Formula; Method; Remark; Static relative permittivity
a-HfO2-SiO2-Al2O3-ZrO2 (molar ratio 41.1:30:11.1:17.8); r2SCAN meta-GGA; a learned potential made the glass; 12.2
a-Ge27Se27Te24Si22; r2SCAN meta-GGA; a learned potential made the glass; 14.3
a-In2O3-Ga2O3-ZnO-Al2O3 (molar ratio 60.4:12.6:19.8:7.2); r2SCAN meta-GGA; a learned potential made the glass; 15.5
a-HfO2-MgO-Nb2O5 (molar ratio 90.3:7.2:2.6); r2SCAN meta-GGA; a learned potential made the glass; 19.0
a-HfO2-BaO-TiO2 (molar ratio 70:18:12); r2SCAN meta-GGA; a learned potential made the glass; 18.4
amorphous La59Si41 oxide; r2SCAN meta-GGA; a learned potential made the glass; 16.4
amorphous Ta52Al29Pb19 oxide; r2SCAN meta-GGA; a learned potential made the glass; 15.1
a-Hf0.49Al0.44Si0.07O1.12N0.44; r2SCAN meta-GGA; a learned potential made the glass; 16.1
a-As45Se35S20; r2SCAN meta-GGA; a learned potential made the glass; 10.7
a-SnO2-ZnO-Ga2O3 (molar ratio 45.6:43.3:11.1); r2SCAN meta-GGA; a learned potential made the glass; 13.8
amorphous Si91La9 oxynitride with 77% N; r2SCAN meta-GGA; a learned potential made the glass; 9.30
a-ZnO-SiO2 (molar ratio 74:26); r2SCAN meta-GGA; a learned potential made the glass; 9.47
a-Si0.81Al0.19O0.38N1.02; r2SCAN meta-GGA; a learned potential made the glass; 7.87
a-Al2O3-ZrO2 (molar ratio 35.1:64.9); r2SCAN meta-GGA; a learned potential made the glass; 16.5
a-Hf0.82Zr0.1La0.08O0.94N0.68; r2SCAN meta-GGA; a learned potential made the glass; 24.0
a-SnO2-SiO2-Ga2O3 (molar ratio 51.7:33.3:14.9); r2SCAN meta-GGA; a learned potential made the glass; 9.72
amorphous Si75B14Al11 oxide; r2SCAN meta-GGA; a learned potential made the glass; 3.99
a-In2O3-SnO2-ZrO2-MgO (molar ratio 29:32.3:24.5:14.2); r2SCAN meta-GGA; a learned potential made the glass; 16.7
a-SiO2-Y2O3-Al2O3 (molar ratio 66.7:21.3:12); r2SCAN meta-GGA; a learned potential made the glass; 8.83
a-Te45Si28S22Ge5; r2SCAN meta-GGA; a learned potential made the glass; 9.66
a-Ge42S30Te28; r2SCAN meta-GGA; a learned potential made the glass; 17.5
a-Al2O3-MgO-SiO2 (molar ratio 43.9:44.6:11.5); r2SCAN meta-GGA; a learned potential made the glass; 10.0
a-SiO2-BaO (molar ratio 70:30); r2SCAN meta-GGA; a learned potential made the glass; 7.48
a-Si0.76Y0.17Al0.07O0.55N0.89; r2SCAN meta-GGA; a learned potential made the glass; 10.5